DFT results

- LaTlSeTe (R3m), (11-20) surface, 4.5 Å film: rSCAN electron affinity 2.7 eV
- ordered In0.75Ga0.25Se0.75S0.25, Zn substitutional on Ga in a sheet, 1 out of 4: HSE (remark: doubtful: it includes the strain energy of another functional's geometry) substitution energy 0.8 eV
- Co5CuGa4 (P4/mmm): GGA-PBEsol lattice constant a 2.841 Å, cell length c 14.01 Å, density 9.353 g/cm3, mean nearest-neighbor separation 2.432 Å, smallest interatomic separation 2.410 Å
- Hg3Zn12S3As2Se10 (Cm), middle impurity pair: r²SCAN lattice constant a 6.929 Å, unit-cell parameter b 12.01 Å, cell length c 16.88 Å, closest separation of the As atom pair 6.741 Å
- α-tin monoxide (P4/nmm), ultrathin sheet, 1-layer slab: rev-vdW-DF2 cleaving energy 0.4 J m⁻²
- Hf2Ti2N (Cmmm): PET-OMAD-S (machine-learned potential) (remark: doubtful: the cell and its end members may not have kept one structure) enthalpy of mixing ΔH_mix from the Cmmm end members Ti4N and Hf4N 7.871 meV atom⁻¹
- SrYAgSe3 (C2/m), neutral native Se interstitial, 36-atom cell, μ_i = μ_i(pure element): GGA-PBEsol E_form 0.2 eV
- SrGaAlSe4 (P4/nbm): r²SCAN reciprocal of the direction-averaged inverse hole effective mass 0.739 m_e